Simulation summary

clean NiSi(010) slab (Miller indices referred to the Pnma cell with b shortest), I atom (bonded to Si) of intact adsorbed SiI4, coverage 0.89 per nm² / r²SCAN on r²SCAN+rVV10 geometries (remark: the thin slab distorts; the surface is metastable, as it has a lower form; partly dissociated, with a bond stretched by over 18%; at best metastable, as a reacted form is lower; a charge-transfer final state, so the main line may lie higher) / Q_Bader of I (final state, incl. core-hole charge) 0.03 e / gain in QTAIM electron population of the adsorbate due to the core hole (exaggerates the charge transfer) 0.81
bare CoSi2(111), ending in a Si-Co-Si trilayer, I atom (in I3Ti; bonded to Ti, and to Co and Si of the surface) of reacted TiI4 (split into I3Ti (on Co and Si) and I (on Co and Si)), coverage 0.91 per nm² / r²SCAN on r²SCAN+rVV10 geometries (remark: other products may be lower) / Bader atomic charge q(I) in the electronic ground state -0.32 e / Q_Bader of I (final state, incl. core-hole charge) 0.03 e / gain in QTAIM electron population of the adsorbate due to the core hole (exaggerates the charge transfer) 0.76